First-principles data

LAK on r2SCAN geometries run on amorphous InGaZnO4 quenched at 270 K/ps, O atom (bonded to 2 In and 1 Zn; 3.11 Å from the defect) at interstitial H (charge -1; as H on metal; nearest metals In at 1.8 Å, In at 2.8 Å, Zn at 3.1 Å, Ga at 3.1 Å and Zn at 3.3 Å) (remark: such values missed their lab check; a learned potential made the glass; usually not the lowest form at this charge; the sign means little, as η is near 1) finished: quadrupole coupling C_Q of ¹⁷O = -4.94 MHz